Simulation summary

We ran r2SCAN+rVV10 on Be₄S₃O (Amm2) (remark: doubtful: the cell and its end members may not have kept one structure) and found that its alloy formation enthalpy from the P42/mnm parent compounds BeO and BeS is 199.1 meV per atom.